First-principles data

amorphous InGaZnO4 (a-InGaZnO4), Zn atom (bonded to 4 O; 2.91 Å from the defect) at an O vacancy (charge +2; the missing O was bonded to 1 In, 1 Ga and 1 Zn; nearest metals In at 2.1 Å, Zn at 2.2 Å, Ga at 2.4 Å, Zn at 2.9 Å and Zn at 3.0 Å); DFT (r2SCAN) (remark: not checked against measurements; a learned potential made the glass; without the cell's charged background, about 0.2 eV higher per unit of positive charge; with the core hole its sign may differ); initial-state zinc 1s core-electron binding energy minus its mean value in the film without defects -0.35 eV; initial-state Zn 1s core-level binding energy shift relative to the same atom in the defect-free structure 0.13 eV